GFN1-xTB (tight binding) predicts that AlGa4In3N8 in Pm (remark: without LO-TO splitting) has a highest zone-center phonon frequency of 526 cm-1.

vdW-DF2 gives Ag2Ir2Ca3SrN2 in Fmmm (remark: without LO-TO splitting) a highest zone-center phonon frequency of 805 cm-1.

MACE-MPA-0 (machine-learned potential) predicts that NpPt2Ge2 in I4/mmm (remark: not the ground state; without LO-TO splitting) has a highest zone-center phonon frequency of 251 cm-1.

PBEsol gives TiFeBiSrO6 in R3 (remark: not the ground state; without LO-TO splitting) a highest zone-center phonon frequency of 721 cm-1.

MACE-MPA-0 (machine-learned potential) predicts that MoInO4 in Cmmm (remark: without LO-TO splitting) has a highest zone-center phonon frequency of 738 cm-1.

r2SCAN+D3(BJ) predicts that H3Se2 in P1 (remark: without LO-TO splitting) has a highest zone-center phonon frequency of 2406 cm-1.

PBEsol predicts that Zr4NbC4 in I4/m (remark: without LO-TO splitting) has a highest zone-center phonon frequency of 643 cm-1.

PET-OMAD-S (machine-learned potential) gives PbV3 in Cmcm (remark: without LO-TO splitting) a highest zone-center phonon frequency of 342 cm-1.

PBEsol predicts that FeCoIn in I4mm (remark: without LO-TO splitting) has a highest zone-center phonon frequency of 259 cm-1.

PET-OMAD-S (machine-learned potential) predicts that Ag9Al5Cd in R3 (remark: without LO-TO splitting) has a highest zone-center phonon frequency of 292 cm-1.

MACE-MPA-0 (machine-learned potential) gives Na2KPO4 in I-42m (remark: without LO-TO splitting) a highest zone-center phonon frequency of 940 cm-1.

PBEsol gives InCd2CuSe4 in I-42m (remark: without LO-TO splitting) a highest zone-center phonon frequency of 200 cm-1.

LDA predicts that Pt3Co in I4/mmm (remark: without LO-TO splitting) has a highest zone-center phonon frequency of 210 cm-1.

PET-OMat-S+D3(BJ) (machine-learned potential) gives CH3N3O2Se in P-1 (remark: without LO-TO splitting) a highest zone-center phonon frequency of 3113 cm-1.

HSE06 predicts that IrCa2O4 in I4/mmm (remark: doubtful: the cell isn't fully relaxed; without LO-TO splitting) has a highest zone-center phonon frequency of 788 cm-1.

r2SCAN+D3(BJ) predicts that C6H13ClN2 in Cmc21 (remark: without LO-TO splitting) has a highest zone-center phonon frequency of 3155 cm-1.

PBEsol gives TaSr2O4 in I4/mmm (remark: without LO-TO splitting) a highest zone-center phonon frequency of 649 cm-1.

PET-OMat-S+D3(BJ) (machine-learned potential) gives C8H28F6N2O4V2 in P-1 (remark: without LO-TO splitting) a highest zone-center phonon frequency of 3192 cm-1.

rVV10 gives C10H8Br2Cl2N2Pt in P-1 (remark: without LO-TO splitting) a highest zone-center phonon frequency of 3136 cm-1.

MACE-MPA-0 (machine-learned potential) gives GaNiLu2 in P4/mmm (remark: without LO-TO splitting) a highest zone-center phonon frequency of 123 cm-1.

PET-MAD-S 1.6 (machine-learned potential) predicts that Sc4CdP4Se in R3m (remark: without LO-TO splitting) has a highest zone-center phonon frequency of 367 cm-1.

PBEsol predicts that FeMnNbHf in F-43m (remark: without LO-TO splitting) has a highest zone-center phonon frequency of 255 cm-1.

PET-OMat-S (machine-learned potential) predicts that Ga2Hf7O6 in C2/m (remark: without LO-TO splitting) has a highest zone-center phonon frequency of 573 cm-1.

r2SCAN+D3(BJ) predicts that C6H8O2 in C2/c (at p = 2 GPa) (remark: without LO-TO splitting) has a highest zone-center phonon frequency of 3218 cm-1.

PBEsol predicts that Zr4Sn4CN in C2/m (remark: without LO-TO splitting) has a highest zone-center phonon frequency of 446 cm-1.

PBEsol gives In4AuNi2 in R-3m (remark: without LO-TO splitting) a highest zone-center phonon frequency of 192 cm-1.

PET-OMat-S (machine-learned potential) predicts that ZnGa2N in Cmcm (remark: without LO-TO splitting) has a highest zone-center phonon frequency of 402 cm-1.

HISS predicts that Mo4RuNb in Cmmm (remark: without LO-TO splitting) has a highest zone-center phonon frequency of 279 cm-1.

PBEsol gives Ru4La2GeSb3 in P-4m2 (remark: without LO-TO splitting) a highest zone-center phonon frequency of 254 cm-1.

PET-OMat-S+D3(BJ) (machine-learned potential) predicts that Hg3Cd4S6Se in R3m (remark: without LO-TO splitting) has a highest zone-center phonon frequency of 290 cm-1.

MACE-MPA-0 (machine-learned potential) gives SrCsP in P4/nmm (remark: without LO-TO splitting) a highest zone-center phonon frequency of 203 cm-1.

LDA gives Fe5GaGe2 in I4/mmm (remark: without LO-TO splitting) a highest zone-center phonon frequency of 335 cm-1.